First-principles data

With r²SCAN, we obtain for Al2Ti6C (P-62m) a volume per atom of 15.0 Å³ per atom.